Calculated properties

[r2SCAN] RuIrNi3Al5 [P-1], P-1 order with 67% unlike pairs: DOS near EF (about ±0.4 eV) = 0.518 states/eV per atom, energy relative to the Cm ordering = 1.234 meV atom⁻¹
[MS1] FeCoPt [Pnma]: DOS near EF (about ±0.4 eV) = 0.672 states/eV per atom, near-EF spin polarization = -47.93 %, largest local magnetic moment (spin contribution) = 2.940 μB
[r2SCAN] In₃TiSn₂O₆ [C2/m], C2/m configuration, 67% heteroatomic pairs: DOS near EF (about ±0.4 eV) = 0.164 states/eV per atom, largest local magnetic moment (spin contribution) = 0.635 μB
[r2SCAN] P₉Se₄S₂ [P1̄], keeping the As₉Se₄S₂ lattice: DOS near EF (about ±0.4 eV) = 0.358 states/eV per atom
[SOGGA] Ag₂GeS₃ [Imm2]: DOS near EF (about ±0.4 eV) = 0.132 states/eV per atom
[PBEsol] SrLaO₄ [C2/m], C2/m configuration, 54% heteroatomic pairs: DOS near EF (about ±0.4 eV) = 0.863 states/eV per atom, energy relative to the Cm ordering = -11.05 meV atom⁻¹
[r2SCAN+rVV10] V3Ru2 [C2/c], on the lattice of V3Co2: DOS near EF (about ±0.4 eV) = 0.894 states/eV per atom
[HSE06] Zr₄HfAlN₆ [C2/m]: DOS near EF (about ±0.4 eV) = 0.207 states/eV per atom
[HSE06+D3(BJ)] AsS [Cmc2₁], at p = 4.5 GPa: DOS near EF (about ±0.4 eV) = 0.257 states/eV per atom
[AM05] NbCo₂Ag [Pm3̄m]: DOS near EF (about ±0.4 eV) = 0.845 states/eV per atom
[PBEsol] Ir₃CuZn₄ [Fmmm] (remark: doubtful: it relaxed to a cell whose proportions differ from the given one's by over 8%): DOS near EF (about ±0.4 eV) = 0.415 states/eV per atom
[r2SCAN] HfW3O8 [C222]: DOS near EF (about ±0.4 eV) = 0.295 states/eV per atom